DFT results

compound; space group; case; method; remark; result; measured
cubic SnCuAuZr; F4̄3m; -; rev-vdW-DF2; doubtful; mean Fermi velocity 4.357 10⁵ m/s; -
tetragonal YLuMg; I4mm; using the MgLaY cell parameters; hybrid DFT (HSE06); -; mean Fermi velocity 3.178 10⁵ m/s; -
cubic Ga₂IrRu; Fm3̄m; -; HISS; doubtful; mean Fermi velocity 13.21 10⁵ m/s; -
cubic Pd₃Hf; Pm3̄m; -; DFT (r2SCAN); -; mean Fermi velocity 3.493 10⁵ m/s; -
hexagonal close-packed Ba; -; initial space group Cmcm; DFT (PBEsol); doubtful; "mean Fermi velocity 2.540 10⁵ m/s; Poisson's ratio (Hill average) 0.290; longitudinal speed of sound in a polycrystal 1.884 km/s; transverse speed of sound in a polycrystal 1.024 km/s; elastic Debye temperature 88.06 K"; "Ba (Im-3m): transverse speed of sound = 1160 m/s (295 K); Ba (bcc, Im-3m): Poisson's ratio = 0.28 (polycrystal, derived from measured elastic moduli), longitudinal speed of sound = 2080 m/s (293 K); Ba (phase not stated): Debye temperature = 110.5 K (calorimetric, low-temperature limit, T to 0 K)"
orthorhombic Cu₃Ru; Cmmm; -; BEEF-vdW; doubtful; mean Fermi velocity 5.336 10⁵ m/s; -
tetragonal GaInZrSc; P4mm; -; optB88-vdW; doubtful; mean Fermi velocity 2.490 10⁵ m/s; -
orthorhombic CuNiYLa; Amm2; -; SCAN; doubtful; mean Fermi velocity 3.299 10⁵ m/s; -